DFT results

wadeite-type HfK₂Si₃O₉, (101̄0) face, slab: large
functional: the study of adsorption in HSE06 (starting from r2SCAN's structures)
adsorption energy E_ads of OH calculated with the HSE06 hybrid functional: 1.23 eV